DFT results

## otherwise H-covered Si(001)-2×1, reaction GeH4(g) → GeH3* + H* (dissociative adsorption) at the two atoms of one dimer (bare Ge and bare Ge), 2.36 nm² cell
HSE06-D3(BJ)//r2SCAN+rVV10 results
remark: not checked against measurements
adsorption energy of the reactant before it reacts (negative values mean binding): -0.43 eV
reaction energy ΔE, separated reactants → product: -2.05 eV

## amorphous Al2O3 with 7.2 F per nm², etch step HBr(g) → Br (on 1 Al) + H (on 1 O) (HBr splitting its H-Br bond, starting over Al and O), 1.11 nm² cell
rev-vdW-DF2//r2SCAN+rVV10 results
remark: not checked against measurements; one patch of a glass that a learned potential made; the surface is metastable, as it has a lower form
ΔE_ads prior to reaction (< 0 when bound): -0.61 eV

## amorphous SiO2 with 4.1 Si-CH3 per nm², etch step (*O)3Si(CH3) + HF(g) → (*O)3SiF + CH4(g) (HF replacing CH3), at a site where one Si atom starts bonded to O at 1.62, O at 1.64, O at 1.67, C at 1.85 Å, 1.45 nm² cell
HSE06-D3(BJ)//r2SCAN+rVV10 results
remark: not checked against measurements; one patch of a glass that a learned potential made; one site of one small amorphous model
ΔE_ads before reaction (negative if bound): -0.40 eV

## otherwise H-terminated Si(111), reaction Si2H6(g) → SiH3* + SiH3* (dissociative adsorption) at two neighbouring top atoms (bare Si and bare Si), 1.15 nm² supercell
HSE06-D3(BJ)//r2SCAN+rVV10 results
remark: not checked against measurements
adsorption energy of the reactant before it reacts (negative values mean binding): -0.53 eV
reaction energy ΔE, separated reactants → product: -3.03 eV